Computed values

gaseous TaCl5(NHMe2), name: pentachloro(dimethylamine)tantalum | G0W0@ωB97X-D3(BJ)//ωB97X-D3(BJ) (remark: not checked against measurements) | binding energy of occupied level 13 (counted from the highest, with levels of like energy grouped): 16.4 eV | binding energy of occupied level 14 (counted from the highest, with levels of like energy grouped): 17.1 eV | binding energy of occupied level 15 (counted from the highest, with levels of like energy grouped): 18.2 eV | binding energy of occupied level 16 (counted from the highest, with levels of like energy grouped): 22.3 eV | binding energy of occupied level 17 (counted from the highest, with levels of like energy grouped): 24.0 eV | binding energy of occupied level 18 (counted from the highest, with levels of like energy grouped): 24.5 eV
gaseous GeEt2Cl2, name: dichlorodiethylgermane | G0W0@ωB97X-D3(BJ)//ωB97X-D3(BJ) | binding energy of occupied level 13 (counted from the highest, with levels of like energy grouped): 17.2 eV
gaseous iPrCp, name: isopropylcyclopentadienyl radical | G0W0@ωB97X-D3(BJ)//ωB97X-D3(BJ) (remark: not checked against measurements) | binding energy of occupied level 13 (counted from the highest, with levels of like energy grouped): 14.7 eV | binding energy of occupied level 14 (counted from the highest, with levels of like energy grouped): 15.6 eV | binding energy of occupied level 15 (counted from the highest, with levels of like energy grouped): 16.8 eV | binding energy of occupied level 16 (counted from the highest, with levels of like energy grouped): 17.4 eV | binding energy of occupied level 17 (counted from the highest, with levels of like energy grouped): 17.9 eV | binding energy of occupied level 18 (counted from the highest, with levels of like energy grouped): 19.6 eV
gaseous BMe2(OtBu), name: (tert-butoxy)dimethylborane | G0W0@ωB97X-D3(BJ)//ωB97X-D3(BJ) (remark: not checked against measurements) | binding energy of occupied level 13 (counted from the highest, with levels of like energy grouped): 21.9 eV | binding energy of occupied level 14 (counted from the highest, with levels of like energy grouped): 22.7 eV | binding energy of occupied level 15 (counted from the highest, with levels of like energy grouped): 25.3 eV | binding energy of occupied level 16 (counted from the highest, with levels of like energy grouped): 31.2 eV
gaseous Ta(SH)5, name: pentakis(sulfanyl)tantalum | G0W0@ωB97X-D3(BJ)//ωB97X-D3(BJ) (remark: not checked against measurements) | binding energy of occupied level 13 (counted from the highest, with levels of like energy grouped): 22.1 eV | binding energy of occupied level 14 (counted from the highest, with levels of like energy grouped): 22.5 eV | binding energy of occupied level 15 (counted from the highest, with levels of like energy grouped): 23.1 eV
gaseous PMe2(tBu), name: (tert-butyl)dimethylphosphine | G0W0@ωB97X-D3(BJ)//ωB97X-D3(BJ) | binding energy of occupied level 13 (counted from the highest, with levels of like energy grouped): 19.1 eV
gaseous WPhCl5, name: pentachloro(phenyl)tungsten | G0W0@ωB97X-D3(BJ)//ωB97X-D3(BJ) (remark: not checked against measurements) | binding energy of occupied level 13 (counted from the highest, with levels of like energy grouped): 13.9 eV | binding energy of occupied level 14 (counted from the highest, with levels of like energy grouped): 14.3 eV | binding energy of occupied level 15 (counted from the highest, with levels of like energy grouped): 14.7 eV | binding energy of occupied level 16 (counted from the highest, with levels of like energy grouped): 14.8 eV | binding energy of occupied level 17 (counted from the highest, with levels of like energy grouped): 15.0 eV | binding energy of occupied level 18 (counted from the highest, with levels of like energy grouped): 15.4 eV
gaseous SiPhF3, name: trifluoro(phenyl)silane | G0W0@ωB97X-D3(BJ)//ωB97X-D3(BJ) | binding energy of occupied level 13 (counted from the highest, with levels of like energy grouped): 18.0 eV | binding energy of occupied level 14 (counted from the highest, with levels of like energy grouped): 18.1 eV | binding energy of occupied level 15 (counted from the highest, with levels of like energy grouped): 19.7 eV
gaseous CoO(OH)2, name: dihydroxooxocobalt | G0W0@ωB97X-D3(BJ)//ωB97X-D3(BJ) (remark: not checked against measurements) | binding energy of occupied level 13 (counted from the highest, with levels of like energy grouped): 14.4 eV | binding energy of occupied level 14 (counted from the highest, with levels of like energy grouped): 15.0 eV | binding energy of occupied level 15 (counted from the highest, with levels of like energy grouped): 15.2 eV | binding energy of occupied level 16 (counted from the highest, with levels of like energy grouped): 15.5 eV | binding energy of occupied level 17 (counted from the highest, with levels of like energy grouped): 15.5 eV | binding energy of occupied level 18 (counted from the highest, with levels of like energy grouped): 17.4 eV
gaseous MnCl(CO)2, name: dicarbonylchloromanganese | G0W0@ωB97X-D3(BJ)//ωB97X-D3(BJ) (remark: not checked against measurements) | binding energy of occupied level 13 (counted from the highest, with levels of like energy grouped): 15.7 eV | binding energy of occupied level 14 (counted from the highest, with levels of like energy grouped): 16.3 eV | binding energy of occupied level 15 (counted from the highest, with levels of like energy grouped): 16.6 eV | binding energy of occupied level 16 (counted from the highest, with levels of like energy grouped): 16.9 eV | binding energy of occupied level 17 (counted from the highest, with levels of like energy grouped): 19.8 eV | binding energy of occupied level 18 (counted from the highest, with levels of like energy grouped): 23.2 eV
gaseous TaCl3Br2, name: dibromotrichlorotantalum | G0W0@ωB97X-D3(BJ)//ωB97X-D3(BJ) (remark: not checked against measurements) | binding energy of occupied level 13 (counted from the highest, with levels of like energy grouped): 14.8 eV | binding energy of occupied level 14 (counted from the highest, with levels of like energy grouped): 24.6 eV | binding energy of occupied level 15 (counted from the highest, with levels of like energy grouped): 24.6 eV | binding energy of occupied level 16 (counted from the highest, with levels of like energy grouped): 25.4 eV
gaseous TiPhCl3, name: trichloro(phenyl)titanium | G0W0@ωB97X-D3(BJ)//ωB97X-D3(BJ) (remark: not checked against measurements) | binding energy of occupied level 13 (counted from the highest, with levels of like energy grouped): 15.6 eV | binding energy of occupied level 14 (counted from the highest, with levels of like energy grouped): 17.6 eV | binding energy of occupied level 15 (counted from the highest, with levels of like energy grouped): 19.6 eV | binding energy of occupied level 16 (counted from the highest, with levels of like energy grouped): 20.1 eV | binding energy of occupied level 17 (counted from the highest, with levels of like energy grouped): 23.8 eV | binding energy of occupied level 18 (counted from the highest, with levels of like energy grouped): 24.5 eV